DFT results

CaCu2Si [R-3m] | DFT-r2SCAN | lattice constant a: 4.088 Å | lattice constant c: 14.84 Å | density: 4.530 g/cm³ | mean distance to the nearest neighbour: 2.511 Å | shortest distance between two atoms: 2.393 Å
tetragonal Ni$_{2}$BeSi [P4/mmm, No. 123], neutral point defect $\mathrm{Ni_{Si}}$, 32-atom supercell | DFT-r2SCAN | mean outward shift of the defect site's first shell of neighbours: 0.011 Å | largest shift of a host atom: 0.087 Å
CsCrSe2 [R-3m], P substituting for Se, 1 in 14 | PET-OMat-S (machine-learned potential) | substitution energy: 1.6 eV
tetragonal IrRu$_{2}$Hf$_{3}$ [P4/mmm, No. 123], neutral point defect $\mathrm{Ru_{Ir}}$, 24-atom supercell | revTPSS | density of states within about 0.4 eV of the Fermi level: 0.506 states/eV per atom
cubic tantalum monoxide (TaO) [Pm-3m, No. 221], (110) facet, 15.8-Å-thick slab | DFT (LDA) | work function: 3.8 eV
tetragonal TlFe$_{2}$S$_{2}$ [I4/mmm, No. 139] | DFT-HSE06 (remark: doubtful: it includes the strain energy of another functional's geometry) | formation energy: 0.2 eV per atom
delta1-molybdenum mononitride | PBEsol+DMFT | largest lasting moment of a d shell in the paramagnet: 0.092 μB | largest instantaneous moment of a d shell: 1.697 μB
tetragonal Zn$_{5}$PdMg$_{2}$ [I4/mmm, No. 139], point defect $\mathrm{Cu_{Mg}}$, on 1 of 8 sublattice sites | DFT-r2SCAN | mean distance from the doped site to its 12 nearest neighbours: 2.698 Å | change in volume per atom: -1.853 %
MnFe2Ni [P-6m2] | DFT-PBEsol (remark: doubtful) | density of states within about 0.4 eV of the Fermi level: 1.257 states/eV per atom | spin polarisation near the Fermi level: -13.28 % | largest spin moment on one atom: 0.883 μB
orthorhombic ZnCdGeO$_{4}$ [Imma, No. 74], point defect $\mathrm{Sb_{Zn}}$, on 1 of 4 sublattice sites | AM05 | computed widest gap near the Fermi level: 0.855 eV | computed gap between filled and empty levels: 0.000 eV
rhombohedral AgPd$_{4}$Sc$_{3}$ [R-3m, No. 166] | DFT-HSE06 | density of states within about 0.4 eV of the Fermi level: 0.470 states/eV per atom
rhombohedral SnSr$_{4}$O$_{6}$ [R-3c, No. 167] | optB88-vdW | computed widest gap near the Fermi level: 3.088 eV | computed gap between filled and empty levels: 3.088 eV
tetragonal lanthanum platinum borocarbide (LaPt$_{2}$B$_{2}$C) [I4/mmm, No. 139], (100) facet, 9.6-Å-thick slab | r²SCAN+SOC | density of states within about 0.2 eV of the Fermi level: 0.366 states/eV per atom
cubic FeMn$_{2}$As [F-43m, No. 216], (110) facet, 4.0-Å-thick slab | HISS | computed band gap: 0.0 eV
monoclinic In$_{2}$Ni$_{4}$TiZr$_{3}$Sb$_{2}$ [C2, No. 5] | DFT-HSE06 (remark: doubtful) | hole mass (harmonic mean over directions): 0.631 m_e
tetragonal LaCa [P4/nmm, No. 129], (110) facet, 7.9-Å-thick slab | DFT-PBEsol | surface energy: 0.7 J/m²
orthorhombic PtMo [Pmma, No. 51], (110) facet, 8.1-Å-thick slab | MEAM (force field) | surface energy: 2.7 J/m²
rhombohedral Sc$_{3}$S$_{2}$ [R-3m, No. 166] | DFT-PBEsol | volume: 19 Å³ per atom
monoclinic ZnSr$_{2}$GeN [P2$_{1}$/m, No. 11], (010) facet, 3.8-Å-thick slab | optB88-vdW (remark: doubtful: it includes the strain energy of another functional's geometry) | surface energy: 0.7 J/m²
Y2NCl3 [Pbcn], neutral N vacancy, 24-atom cell | DSH | computed widest gap near the Fermi level: 2.357 eV | computed gap between filled and empty levels: 1.435 eV | net spin moment of the cell: 1 μB | largest spin moment on one atom: 0.094 μB
VSn3S4Te4 [P3m1], P substituting for S (site 4 of 4), 1 in 12 | PET-OMat-S (machine-learned potential) (remark: doubtful: it includes the strain energy of another functional's geometry) | substitution energy: 1.5 eV
tetragonal Fe$_{4}$MoHf$_{5}$ [P4/mmm, No. 123], (110) facet, 4.4-Å-thick slab | DFT-HSE06 (remark: doubtful: it includes the strain energy of another functional's geometry) | surface energy: 2.6 J/m²
LaNb2O6 [C2/m], (110) surface, 11.0 Å film | DFT-HSE06 (remark: doubtful: it includes the strain energy of another functional's geometry) | surface energy: 0.6 J/m²
hexagonal GaHf$_{5}$Sb$_{3}$ [P6$_{3}$/mcm, No. 193], point defect $\mathrm{Ge_{Ga}}$, on 1 of 4 sublattice sites | MACE-MPA-0 (machine-learned potential) | substitution energy: -0.2 eV
triclinic AlIn$_{5}$N$_{5}$As [P1, No. 1] | r²SCAN+D3(BJ) | density of states within about 0.4 eV of the Fermi level: 0.062 states/eV per atom
tetragonal SnPd$_{2}$BaSb [P4/nmm, No. 129] | DFT-r2SCAN | lattice constant a: 4.713 Å | lattice constant c: 10.96 Å | density: 8.056 g/cm³ | mean distance to the nearest neighbour: 2.893 Å | shortest distance between two atoms: 2.715 Å
orthorhombic Cu$_{2}$Au$_{5}$Mn [Pbam, No. 55], neutral point defect $\mathrm{Cu_{Au}}$ (site 3 of 3), 32-atom supercell | DFT-r2SCAN | density of states within about 0.4 eV of the Fermi level: 0.302 states/eV per atom | spin polarisation near the Fermi level: -12.75 % | net spin moment of the cell: 17.87 μB | largest spin moment on one atom: 4.305 μB
tetragonal ordered Sr$_{0.5}$Ca$_{2.5}$Mg$_{2}$ [P4/mmm, No. 123], (110) facet, 5.6-Å-thick slab | DFT-HSE06 (remark: doubtful: it includes the strain energy of another functional's geometry) | surface energy: 0.5 J/m²
rhombohedral Au$_{6}$SrGe [R-3m, No. 166] | PET-OMat-S (machine-learned potential) | bulk modulus: 81 GPa
orthorhombic AlInCaS$_{4}$ [Cmcm, No. 63], neutral point defect $\mathrm{In_{Al}}$, 28-atom simulation cell, with respect to the elemental phases | DFT-HSE06 (remark: doubtful: it includes the strain energy of another functional's geometry) | formation energy: 1.5 eV
Ta3Nb2VC6 [C2/m], (010) surface, 9.3 Å film | r²SCAN+SOC | work function: 3.8 eV
tetragonal Tl$_{5}$Te$_{2}$Br [I4/mcm, No. 140], neutral point defect $\mathrm{V_{Br}}$, 32-atom simulation cell, with respect to the elemental phases | DFT-HSE06 (remark: doubtful: it includes the strain energy of another functional's geometry) | formation energy: 2.6 eV